Simulation summary

Calculations on SrMg(SO4)2 in R-3, no. 148 with r2SCAN + SOC yield a SOC-induced valence-band spin splitting of 0.00 meV, a spin-splitting parameter α of the valence band of 0.00 eV Å, a conduction band spin-splitting energy of 0.00 meV and a conduction-band spin-splitting constant α of 0.00 eV Å.
Calculations on SrScO(BO3) in Pnma, no. 62 with r2SCAN + SOC yield a SOC-induced valence-band spin splitting of 0.00 meV, a spin-splitting parameter α of the valence band of 0.00 eV Å, a conduction band spin-splitting energy of 0.00 meV and a conduction-band spin-splitting constant α of 0.00 eV Å.
With r2SCAN + SOC, we obtain for Ag6Se2S in P42/mnm, no. 136 a SOC-induced valence-band spin splitting of 0.00 meV, a spin-splitting parameter α of the valence band of 0.00 eV Å, a conduction band spin-splitting energy of 0.00 meV and a conduction-band spin-splitting constant α of 0.00 eV Å.
With r2SCAN + SOC, we obtain for Mo3Se2S4 in P-6m2, no. 187 a SOC-induced valence-band spin splitting of 180 meV and a conduction band spin-splitting energy of 3 meV.
With r2SCAN + SOC, we obtain for NaTeO2Br in P21/m, no. 11 a SOC-induced valence-band spin splitting of 0.00 meV, a spin-splitting parameter α of the valence band of 0.00 eV Å, a conduction band spin-splitting energy of 0.00 meV and a conduction-band spin-splitting constant α of 0.00 eV Å.
With r2SCAN + SOC, we obtain for BaY2F8 in C2/m a SOC-induced valence-band spin splitting of 0.00 meV, a spin-splitting parameter α of the valence band of 0.00 eV Å, a conduction band spin-splitting energy of 0.00 meV and a conduction-band spin-splitting constant α of 0.00 eV Å.
With r2SCAN + SOC, we obtain for Rb3CeSc3Se8 in R-3m, no. 166 a SOC-induced valence-band spin splitting of 0.00 meV, a spin-splitting parameter α of the valence band of 0.00 eV Å, a conduction band spin-splitting energy of 0.00 meV and a conduction-band spin-splitting constant α of 0.00 eV Å.
Calculations on Tl2HgSnTe4 in I-42m, no. 121 with r2SCAN + SOC yield a SOC-induced valence-band spin splitting of 0.00 meV, a spin-splitting parameter α of the valence band of 0.07 eV Å and a conduction band spin-splitting energy of 7 meV.
Calculations on K2NiAs2 in Cmcm, no. 63 with r2SCAN + SOC yield a SOC-induced valence-band spin splitting of 0.00 meV, a spin-splitting parameter α of the valence band of 0.00 eV Å, a conduction band spin-splitting energy of 0.00 meV and a conduction-band spin-splitting constant α of 0.00 eV Å.
With r2SCAN + SOC, we obtain for La2ZnTiO6 in P21/c a SOC-induced valence-band spin splitting of 0.00 meV, a spin-splitting parameter α of the valence band of 0.00 eV Å, a conduction band spin-splitting energy of 0.00 meV and a conduction-band spin-splitting constant α of 0.00 eV Å.
Calculations on NaInSn2Br6 in P1, no. 1 with r2SCAN + SOC yield a SOC-induced valence-band spin splitting of 30 meV, a conduction band spin-splitting energy of 44 meV and a conduction-band spin-splitting constant α of 0.35 eV Å.
With r2SCAN + SOC, we obtain for Ga3AlN4 in Cm a SOC-induced valence-band spin splitting of 0.00 meV, a spin-splitting parameter α of the valence band of 0.05 eV Å and a conduction band spin-splitting energy of 0.00 meV.
Calculations on ScGaO3 in P63/mmc with r2SCAN + SOC yield a SOC-induced valence-band spin splitting of 0.00 meV, a spin-splitting parameter α of the valence band of 0.00 eV Å, a conduction band spin-splitting energy of 0.00 meV and a conduction-band spin-splitting constant α of 0.00 eV Å.
Calculations on Cs4V2O3(SO4)4 in P-1, no. 2 with r2SCAN + SOC yield a SOC-induced valence-band spin splitting of 0.00 meV, a spin-splitting parameter α of the valence band of 0.00 eV Å, a conduction band spin-splitting energy of 0.00 meV and a conduction-band spin-splitting constant α of 0.00 eV Å.
Calculations on Sr4GeTe5 in I4, no. 79 with r2SCAN + SOC yield a SOC-induced valence-band spin splitting of 170 meV, a spin-splitting parameter α of the valence band of 0.77 eV Å, a conduction band spin-splitting energy of 0.00 meV and a conduction-band spin-splitting constant α of 0.05 eV Å.
With r2SCAN + SOC, we obtain for La6US12 in R-3, no. 148 a SOC-induced valence-band spin splitting of 0.00 meV, a spin-splitting parameter α of the valence band of 0.00 eV Å, a conduction band spin-splitting energy of 0.00 meV and a conduction-band spin-splitting constant α of 0.00 eV Å.